## ScGe2SbS5, sheet, -1% biaxial strain in its plane
DFT (PBE) results
remark: doubtful
electron affinity (EA): 5.46 eV

## zirconium triselenide, isolated sheet, biaxial strain ε∥ = -0.8%
optB86b-vdW results
electron affinity (EA): 5.11 eV

## CdSeMoO₆, isolated sheet, biaxial strain ε∥ = -1.5%
HSE06@PBE results
electron affinity (EA): 4.56 eV

## SnZrS₄, isolated sheet, biaxial strain ε∥ = +0.5%
DFT-LDA results
electron affinity (EA): 6.59 eV